- SrYCuTe2S in Cmcm, no. 63, positive charge carriers (holes): HSE06+SOC thermopower at room temperature for a doping level of 1e+18 cm⁻³ 402 μV K⁻¹, thermopower at room temperature for a doping level of 1e+19 cm⁻³ 223 μV K⁻¹, thermopower at room temperature for a doping level of 1e+20 cm⁻³ 116 μV K⁻¹, thermopower at room temperature for a doping level of 1e+21 cm⁻³ 22 μV K⁻¹